Formula  Symmetry  Theory  Result
YbCo2Al8  Pbam  r²SCAN  ρλ along the worst axis 108 ×10⁻¹⁶ Ω m²
Ti2Ni9Pt  P4/mmm  r²SCAN  ρλ along the worst axis 36.8 ×10⁻¹⁶ Ω m²; spin polarization P of the electric current 14 %
MgPtZn4  P6/mmm  r²SCAN  ρλ along the worst axis 16.8 ×10⁻¹⁶ Ω m²
La2Pt3AgZn4  P-4m2  r²SCAN  ρλ along the worst axis 24.7 ×10⁻¹⁶ Ω m²
Sc6IrSb2  P-62m  r²SCAN  ρλ along the worst axis 64.0 ×10⁻¹⁶ Ω m²; spin polarization P of the electric current 52 %
Co6BP  C2  r²SCAN  ρλ along the worst axis 31.6 ×10⁻¹⁶ Ω m²; spin polarization P of the electric current 81 %
Sr3Zn4Ge2  C2/m  r²SCAN  ρλ along the worst axis 38.0 ×10⁻¹⁶ Ω m²
Ba2AuIn7  P-4m2  r²SCAN  ρλ along the worst axis 43.4 ×10⁻¹⁶ Ω m²
GdRhI  P-3m1  r²SCAN+rVV10  ρλ along the worst axis 436 ×10⁻¹⁶ Ω m²
InCrTe2  R-3m  r²SCAN+rVV10  ρλ along the worst axis 43.4 ×10⁻¹⁶ Ω m²
La6SbAs3P2  C2/m  r²SCAN+rVV10  ρλ along the worst axis 628 ×10⁻¹⁶ Ω m²
BaIrSn3  I4mm  r²SCAN  ρλ along the worst axis 30.3 ×10⁻¹⁶ Ω m²
2H-niobium disulfide  -  r²SCAN+rVV10  ρλ along the worst axis 57.7 ×10⁻¹⁶ Ω m²
Sc2Zr  R32  r²SCAN  ρλ along the worst axis 22.3 ×10⁻¹⁶ Ω m²; spin polarization P of the electric current 11 %
Pd2PtAu3  P-1  r²SCAN  ρλ along the worst axis 17.5 ×10⁻¹⁶ Ω m²
Ag5CuSe4  Immm  r²SCAN  ρλ along the worst axis 37.0 ×10⁻¹⁶ Ω m²
Mg3Au4Al2  C2/m  r²SCAN  ρλ along the worst axis 12.1 ×10⁻¹⁶ Ω m²
CaPdZnSi2  I-4m2  r²SCAN  ρλ along the worst axis 16.3 ×10⁻¹⁶ Ω m²
Sc2HfCo9  R-3m  r²SCAN  ρλ along the worst axis 14.7 ×10⁻¹⁶ Ω m²; spin polarization P of the electric current 61 %
Cr3CoB3  Cmcm  r²SCAN  ρλ along the worst axis 42.7 ×10⁻¹⁶ Ω m²
Ti4MnRh  P4/mmm  r²SCAN  ρλ along the worst axis 89.9 ×10⁻¹⁶ Ω m²
Y2Pt4SnGe3  P-4m2  r²SCAN  ρλ along the worst axis 15.2 ×10⁻¹⁶ Ω m²
Sc8PSe3S3  R-3m  r²SCAN  ρλ along the worst axis 48.7 ×10⁻¹⁶ Ω m²
InSnSb  P3m1  r²SCAN+rVV10  ρλ along the worst axis 15.3 ×10⁻¹⁶ Ω m²
YPt3B  P21/m  r²SCAN  ρλ along the worst axis 53.6 ×10⁻¹⁶ Ω m²
Sc2Pd2Bi  P4/mbm  r²SCAN  ρλ along the worst axis 24.3 ×10⁻¹⁶ Ω m²
Zr5CN4  R-3m  r²SCAN  ρλ along the worst axis 10.6 ×10⁻¹⁶ Ω m²
Ca2Mg3Ga  R-3m  r²SCAN  ρλ along the worst axis 15.5 ×10⁻¹⁶ Ω m²
Y2Fe5Si4  Fmmm  r²SCAN  ρλ along the worst axis 59.7 ×10⁻¹⁶ Ω m²; spin polarization P of the electric current 17 %
TiTaW3  Cm  r²SCAN  ρλ along the worst axis 12.9 ×10⁻¹⁶ Ω m²
ZrTaIr2  Pmma  r²SCAN  ρλ along the worst axis 17.9 ×10⁻¹⁶ Ω m²
VAl13  C2/m  r²SCAN  ρλ along the worst axis 22.3 ×10⁻¹⁶ Ω m²